- elementary step HCHO* → HCO* + H* on CH2CHCH2-covered Ir(111) with 2.9 preadsorbed CH2CHCH2 per nm², surface cell area 1.03 nm²: harmonic transition-state theory on RPBE//rev-vdW-DF2 (remark: the saddle is mainly another motion than the bond's breaking) log10 k_fwd (s⁻¹) at 200 °C 11.5, log10 k_fwd (s⁻¹) at 300 °C 11.6, log10 k_fwd (s⁻¹) at 400 °C 11.8, base-10 logarithm of the per-site reverse rate constant in s⁻¹ at 300 °C and unit coverages 6.0
- the reaction NH3* → NH2* + H* on Mo(321) precovered with 3.6 N(CH3)2 per nm², 1.11 nm² cell: harmonic transition-state theory on RPBE//rev-vdW-DF2 log10 k_fwd (s⁻¹) at 200 °C 6.6, log10 k_fwd (s⁻¹) at 300 °C 7.6, log10 k_fwd (s⁻¹) at 400 °C 8.3, base-10 logarithm of the per-site reverse rate constant in s⁻¹ at 300 °C and unit coverages -2.8
- dissociation of adsorbed SiH3SiH2SiH2 to adsorbed SiH2SiH2 and SiH3 on Sc/Si-terminated ScSi(010) (c < a < b setting): harmonic transition-state theory on r2SCAN+rVV10//rev-vdW-DF2 (remark: the same calculation in rev-vdW-DF2 missed its lab check on barriers; an adsorbate has partly split) log10 k_fwd (s⁻¹) at 200 °C 8.2, log10 k_fwd (s⁻¹) at 300 °C 8.9, log10 k_fwd (s⁻¹) at 400 °C 9.5
- Hacac* → acac* + H* on the Co/Si-terminated CoSi2(110) surface, Hacac: acetylacetone (enol), acac: acetylacetonate: harmonic transition-state theory on rev-vdW-DF2 (remark: this method missed its lab check on barriers) log10 k_fwd (s⁻¹) at 200 °C 8.7, log10 k_fwd (s⁻¹) at 300 °C 9.6, log10 k_fwd (s⁻¹) at 400 °C 10.2, base-10 logarithm of the per-site reverse rate constant in s⁻¹ at 300 °C and unit coverages 4.9, base-10 logarithm of the reactive sticking coefficient at 300 °C 0.0
- reaction Ni(iPr-amd)* → Ni(CH3CH(CH3)NC(CH3)NC(CH3)CH3)* + H* on Al-terminated Ni2Al3(10-11), iPr-amd: N,N'-diisopropylacetamidinate: harmonic transition-state theory on RPBE//rev-vdW-DF2 (remark: the barrier may be too low, as DFT didn't follow the whole path) log10 k_fwd (s⁻¹) at 200 °C -4.4, log10 k_fwd (s⁻¹) at 300 °C -1.5, log10 k_fwd (s⁻¹) at 400 °C 0.6, base-10 logarithm of the per-site reverse rate constant in s⁻¹ at 300 °C and unit coverages -5.5
- SiH2Cl2* dissociation to SiHCl2* + H* over Si-precovered, Si-terminated TaSi2(10-12) (11.8 adatoms/nm²), surface cell area 1.53 nm²: harmonic transition-state theory on optB88-vdW//rev-vdW-DF2 (remark: the same calculation in rev-vdW-DF2 missed its lab check on clean surfaces' barriers) log10 k_fwd (s⁻¹) at 200 °C 4.3, log10 k_fwd (s⁻¹) at 300 °C 5.7, log10 k_fwd (s⁻¹) at 400 °C 6.7, base-10 logarithm of the per-site reverse rate constant in s⁻¹ at 300 °C and unit coverages -2.7, base-10 logarithm of the reactive sticking coefficient at 300 °C -5.4
- the reaction Al(CH3)3I* → Al(CH3)3* + I* on Al/Cu-terminated η2-CuAl(001) (axes b < c < a): harmonic transition-state theory on RPBE//rev-vdW-DF2 (remark: only an estimate, as no saddle converged) log10 k_fwd (s⁻¹) at 200 °C 9.5, log10 k_fwd (s⁻¹) at 300 °C 10.2, log10 k_fwd (s⁻¹) at 400 °C 10.7, base-10 logarithm of the per-site reverse rate constant in s⁻¹ at 300 °C and unit coverages 8.3
- elementary step H2O2* → OOH* + H* on PF3-covered Rh(111) with 3.0 preadsorbed PF3 per nm², surface cell area 1.01 nm²: harmonic transition-state theory on optB88-vdW//rev-vdW-DF2 (remark: the same calculation in rev-vdW-DF2 missed its lab check on clean surfaces' barriers; only an estimate, as no saddle converged; further bonds break past the saddle) log10 k_fwd (s⁻¹) at 200 °C 8.4, log10 k_fwd (s⁻¹) at 300 °C 9.0, log10 k_fwd (s⁻¹) at 400 °C 9.4